compound; case; method; remark; result
wurtzite zinc oxide; Pd substituting for Zn, charge state +1, 3 unpaired electrons, free-carrier scattering neglected, defect concentration 1 × 10²⁰ cm⁻³, directionally averaged; HSE06 (partly with r²SCAN force constants) + T-matrix and Boltzmann transport; "the same calculation in r2SCAN missed its lab check on dopants that give free carriers; the defect's scattering is probably a little low; leaves out scattering by the defect's spin or reorientation"; LTC at 300 K with the defect modelled solely by changes in interatomic force constants 47.2 W/(m K)
sapphire (aluminum oxide); Ta substituting for Al, charge q = 0, 2S = 2, n_def = 1×10²⁰ cm⁻³, direction-averaged; HSE06 (partly with r²SCAN force constants) + T-matrix and Boltzmann transport; "the same calculation in r2SCAN missed its lab check; leaves out scattering by the defect's spin or reorientation; may not be converged in the phonon mesh; the force constants are rough"; "lattice thermal conductivity at 300 K with defect scattering from the mass difference only 26.7 W/(m K); LTC at 300 K with the defect modelled solely by changes in interatomic force constants 30.4 W/(m K)"